formula & space group & case & method & remark & result \\
\hline
tetragonal B$_{4}$CeNi & I4/mmm & neutral vacant cerium site (VCe) (21-fold site), supercell of 24 atoms & rVV10 & - & density of states within about 0.4 eV of the Fermi level 1.104 states/eV per atom \\
monoclinic Co$_{2}$GaIn$_{3}$Y$_{4}$ & Cm & - & PET-OMat-S (machine-learned potential) & - & elastic Debye temperature 226.9 K \\
(11$\bar{2}$0)-oriented trigonal BN$_{2}$Sc surface & P3m1 & d$_{slab}$ = 9.1 Å & hybrid DFT (HSE06) & - & surface energy -2.2 J/m² \\
Pd2P & Fm-3m & Cu substituting for Pd, 1 in 16 & HISS & - & density of states within about 0.4 eV of the Fermi level 0.448 states/eV per atom \\
Mg2PtAg3 & P2/m & - & DFT (r2SCAN) & - & density 9.188 g/cm³; mean distance to the nearest neighbour 2.786 Å; mean distance from Ag to its 12 nearest neighbours 2.894 Å \\
tetragonal GeO$_{4}$Zn$_{2}$ & I$\bar{4}$2d & - & DFT (PBEsol) & - & median energy of the optical transitions 8.819 eV \\
trigonal Bi$_{3}$Sb$_{3}$Se$_{2}$Te$_{7}$ & P3m1 & arsenic dopant on a tellurium site (AsTe) (site 3 of 7), 1/21 substitution & r2SCAN+D3(BJ) & - & lattice constant a 4.262 Å; lattice constant c 30.44 Å; mean distance from the doped site to its 3 nearest neighbours 2.798 Å; change in volume per atom -1.790 % \\
Cu2HgGeSSe3 & Cm & (010) surface, 16.1 Å film & HSE12s & - & calculated band gap 1.3 eV \\
CsCl-type FeSi & - & gallium dopant on a silicon site (GaSi), 1/16 substitution & DFT (r2SCAN) & - & lattice constant a 2.732 Å; mean distance from the doped site to its 8 nearest neighbours 2.409 Å; change in volume per atom 0.548 % \\
hexagonal B$_{2}$LaNi$_{8}$Zr & P6/mmm & neutral vacant boron site (VB), supercell of 36 atoms & DFT (r2SCAN) & - & mean outward shift of the defect site's first shell of neighbours -0.023 Å; largest shift of a host atom 0.098 Å \\
tetragonal S$_{2}$Se$_{2}$SnZr & P$\bar{4}$ & neutral antisite selenium on the tin sublattice (SeSn) (next to 4 Se), supercell of 24 atoms & DFT (r2SCAN) & - & mean outward shift of the defect site's first shell of neighbours -0.023 Å; largest shift of a host atom 0.027 Å \\
(11$\bar{2}$0)-oriented rhombohedral HgS$_{3}$Zn$_{2}$ surface & R3m & d$_{slab}$ = 5.8 Å & WC & - & electron affinity 3.8 eV \\
PtPd3Te8 & C2/m & neutral Pt-on-Pd antisite (site 2 of 2), 36-atom cell & HISS & - & density of states within about 0.4 eV of the Fermi level 0.327 states/eV per atom \\
(10$\bar{1}$1)-oriented ilmenite-type GeO$_{3}$Zn surface & R$\bar{3}$ & d$_{slab}$ = 4.1 Å & rigid-ion Morse (force field) & - & surface energy 1.2 J/m² \\
hexagonal CNNbTi & P$\bar{6}$m2 & - & hybrid DFT (HSE06) & - & formation energy -1.1 eV per atom \\
Ga3B2NP4 & R3m & (11-20) surface, 3.4 Å film & HISS+SOC & - & calculated smallest direct gap 3.024 eV \\
hexagonal GaIn$_{2}$Mg$_{6}$ & P$\bar{6}$2m & - & DFT (LDA) & - & density of states within about 0.2 eV of the Fermi level 0.345 states/eV per atom \\
monoclinic Ge$_{3}$SSnTe$_{3}$ & Pm & antimony dopant on a tellurium site (SbTe) (next to 6 Ge), 1/12 substitution & DFT (PBEsol) & - & calculated gap between filled and empty levels 0.000 eV \\
(0001)-oriented hexagonal AgAu$_{3}$ surface & P6$_{3}$/mmc & d$_{slab}$ = 9.6 Å & MS0 & doubtful & density of states within about 0.2 eV of the Fermi level 0.342 states/eV per atom \\
W3Ni2N & P4132 & P substituting for N, 1 in 4 & DFT (r2SCAN) & - & substitution energy 3.5 eV \\
HoAu2 & I4/mmm & (001) surface, 9.0 Å film & PBEsol+SOC & - & surface energy 1.3 J/m² \\
monoclinic MnPd$_{6}$Rh$_{2}$ & C2/m & - & DFT (r2SCAN) & not the ground state & magnetic moment 0.8 μB per atom \\
CsVS3 & P-1 & (110) surface, 9.9 Å film & DFT (LDA) & - & magnetic moment 0.0 μB per atom \\
Ta2CoSi2 & C2/m & (100) surface, 4.2 Å film & DFT (r2SCAN) & - & work function 4.4 eV \\